Computed values

With DFT (r2SCAN), we obtain for the (131) facet of LaPtSn3 in Cmmm (outermost layer PtSn3, subsurface 2 La) a shift of the outer Pt atoms toward the vacuum, relative to the slab midplane of -0.65 Å.